Calculated properties

## the gas-phase dissociative electron attachment e⁻ + GeF4(NCMe) → GeF3(NCMe) + F⁻, NCMe: acetonitrile
PBE0-D3(BJ)//ωB97X-D3(BJ) results
remark: not checked against measurements
thermochemical threshold energy at 0 K: 1.84 eV

## the gas-phase dissociative ionization e⁻ + Si(SiMe3)F2 → SiF2⁺ + SiMe3 + 2 e⁻
ωB97M-V//ωB97X-D3(BJ) results
remark: not checked against measurements
thermochemical threshold energy at 0 K: 12.06 eV

## reaction SnH3Br(g) + e⁻ → SnH2Br(g) + H⁻(g)
CCSD(T)//ωB97X-D3(BJ) results
remark: not checked against measurements
thermochemical threshold energy at 0 K: 2.42 eV

## reaction MoHCl3(g) + e⁻ → MoCl3⁺(g) + H⁻(g) + e⁻
PBE0-D3(BJ)//ωB97X-D3(BJ) results
remark: not checked against measurements
thermochemical threshold energy at 0 K: 10.70 eV

## the gas-phase dissociative ionization e⁻ + (CF3)2C=CH2 → CF3C(CF2)CH2⁺ + F + 2 e⁻, parent molecule: hexafluoroisobutene
ωB97M-V//ωB97X-D3(BJ) results
thermochemical threshold energy at 0 K: 12.94 eV

## reaction CCl2Br2(g) + e⁻ → CCl2Br⁺(g) + Br⁻(g) + e⁻
PBE0-D3(BJ)//ωB97X-D3(BJ) results
remark: not checked against measurements
thermochemical threshold energy at 0 K: 6.86 eV

## gas-phase dissociative electron attachment e⁻ + NHSiMe3 → (CH3)2SiNH⁻ + CH3, parent molecule: trimethylsilylaminyl radical
ωB97M-V//ωB97X-D3(BJ) results
remark: not checked against measurements
thermochemical threshold energy at 0 K: 1.83 eV

## electron-impact ion-pair formation from gas-phase RuH(PF3)3 yielding RuH(PF3)2⁺ and PF3⁻
r²SCAN-D4//ωB97X-D3(BJ) results
remark: not checked against measurements
thermochemical threshold energy at 0 K: 9.06 eV

## gas-phase dissociative electron attachment e⁻ + Ru(CO)(CNMe) → Ru(CO)⁻ + CNMe, CNMe: methyl isocyanide
r²SCAN-D4//ωB97X-D3(BJ) results
remark: not checked against measurements; a ground state's spin is unsure
thermochemical threshold energy at 0 K: 0.86 eV

## gas-phase dissociative ionization e⁻ + GaF3(NHMe2) → GaF3 + HNMe2⁺ + 2 e⁻
B2GP-PLYP-D3(BJ)//ωB97X-D3(BJ) results
remark: not checked against measurements
thermochemical threshold energy at 0 K: 10.07 eV

## gas-phase dissociative ionization e⁻ + Si(OH)2(OEt) → Si(OH)(OEt) + OH⁺ + 2 e⁻
B2GP-PLYP-D3(BJ)//ωB97X-D3(BJ) results
remark: not checked against measurements
thermochemical threshold energy at 0 K: 16.32 eV

## gas-phase dissociative ionization e⁻ + Si(NEtMe)(OMe)2 → Si(NEtMe)(OMe)⁺ + OCH3 + 2 e⁻
ωB97M-V//ωB97X-D3(BJ) results
remark: not checked against measurements
thermochemical threshold energy at 0 K: 10.55 eV

## the gas-phase ion-pair formation e⁻ + Co(SiCl3)(CO)2 → Co(SiCl3)(CO)⁻ + CO⁺ + e⁻
ωB97M-V//ωB97X-D3(BJ) results
remark: not checked against measurements; a ground state's spin is unsure
thermochemical threshold energy at 0 K: 12.97 eV

## dissociative electron attachment to gas-phase HCS yielding CS⁻ + H
ωB97M-V//ωB97X-D3(BJ) results
remark: not checked against measurements
thermochemical threshold energy at 0 K: 2.08 eV

## ionizing electron–WCl5(NCO) collision producing WCl5 + NCO⁺ + 2e in the gas phase
PBE0-D3(BJ)//ωB97X-D3(BJ) results
remark: not checked against measurements
thermochemical threshold energy at 0 K: 14.42 eV

## gas-phase dissociative electron attachment e⁻ + TaCl3(OiPr) → TaCl3⁻ + OiPr
PBE0-D3(BJ)//ωB97X-D3(BJ) results
remark: not checked against measurements; a ground state's spin is unsure
thermochemical threshold energy at 0 K: 3.16 eV

## appearance of O⁺ from gaseous BiOF under electron impact (co-products: BiF + 2 e⁻)
r²SCAN-D4//ωB97X-D3(BJ) results
remark: not checked against measurements
thermochemical threshold energy at 0 K: 17.36 eV

## the gas-phase dissociative electron attachment e⁻ + HfClBr → HfCl + Br⁻
PBE0-D3(BJ)//ωB97X-D3(BJ) results
remark: not checked against measurements
thermochemical threshold energy at 0 K: 1.32 eV

## gas-phase dissociative ionization e⁻ + In(NMe2)2 → In(NMe2)⁺ + NMe2 + 2 e⁻
B2GP-PLYP-D3(BJ)//ωB97X-D3(BJ) results
remark: not checked against measurements
thermochemical threshold energy at 0 K: 7.45 eV

## dissociative electron attachment to gas-phase AlH2F yielding AlHF⁻ + H
r²SCAN-D4//ωB97X-D3(BJ) results
remark: not checked against measurements
thermochemical threshold energy at 0 K: 2.26 eV

## gas-phase dissociative ionization e⁻ + GeMe3(StBu) → GeMe3 + StBu⁺ (rearranged) + 2 e⁻
ωB97M-V//ωB97X-D3(BJ) results
remark: not checked against measurements
thermochemical threshold energy at 0 K: 9.70 eV

## reaction SiHCl(g) + e⁻ → SiCl⁺(g) + H⁻(g) + e⁻
ωB97M-V//ωB97X-D3(BJ) results
remark: not checked against measurements
thermochemical threshold energy at 0 K: 9.50 eV

## polar dissociation of gaseous TiCl3(O2CH) under electron impact (negative ion: TiCl3⁻, positive ion: rearranged O2CH⁺)
B2GP-PLYP-D3(BJ)//ωB97X-D3(BJ) results
remark: not checked against measurements
thermochemical threshold energy at 0 K: 9.66 eV

## ion-pair process e⁻ + Ir(C2H4)2 → [Ir(C2H4)]⁻ + [C2H4]⁺ + e⁻ (gas phase)
r²SCAN-D4//ωB97X-D3(BJ) results
remark: not checked against measurements; a ground state's spin is unsure
thermochemical threshold energy at 0 K: 11.87 eV

## gas-phase dissociative ionization e⁻ + AsH(NMe2) → AsH + NMe2⁺ + 2 e⁻
PBE0-D3(BJ)//ωB97X-D3(BJ) results
remark: not checked against measurements; a ground state's spin is unsure; the ion is taken intact, though it has a lower isomer
thermochemical threshold energy at 0 K: 11.01 eV

## the gas-phase ion-pair formation e⁻ + Ru(CO)4(PF3) → Ru(CO)3(PF3)⁻ + CO⁺ + e⁻
B2GP-PLYP-D3(BJ)//ωB97X-D3(BJ) results
remark: not checked against measurements
thermochemical threshold energy at 0 K: 13.36 eV

## gas-phase dissociative electron attachment e⁻ + SiHMe2Cl → SiMe2Cl⁻ + H
ωB97M-V//ωB97X-D3(BJ) results
remark: not checked against measurements
thermochemical threshold energy at 0 K: 2.41 eV

## gas-phase DEA channel Ta(SH)4 + e⁻ → Ta(SH)3⁻ (rearranged) + SH
B2GP-PLYP-D3(BJ)//ωB97X-D3(BJ) results
remark: not checked against measurements
thermochemical threshold energy at 0 K: 0.39 eV

## gas-phase dissociative electron attachment e⁻ + Sb(OMe) → Sb⁻ + OCH3
r²SCAN-D4//ωB97X-D3(BJ) results
remark: not checked against measurements
thermochemical threshold energy at 0 K: 1.31 eV

## the gas-phase dissociative ionization e⁻ + TiF4(AsH3) → TiF4⁺ + AsH3 + 2 e⁻
B2GP-PLYP-D3(BJ)//ωB97X-D3(BJ) results
remark: not checked against measurements
thermochemical threshold energy at 0 K: 14.61 eV

## the gas-phase dissociative ionization e⁻ + Mo(NtBu)(NMe2)2 → Mo(NMe2)2 + NtBu⁺ (rearranged) + 2 e⁻
B2GP-PLYP-D3(BJ)//ωB97X-D3(BJ) results
remark: not checked against measurements; a ground state's spin is unsure
thermochemical threshold energy at 0 K: 11.20 eV

## the gas-phase dissociative ionization e⁻ + Mo(C4H6)(CO) → Mo(C4H6) + CO⁺ + 2 e⁻, ligand: butadiene
CCSD(T)//ωB97X-D3(BJ) results
remark: not checked against measurements; some of this molecule's thresholds have a large triples correction; a ground state's spin is unsure
thermochemical threshold energy at 0 K: 16.18 eV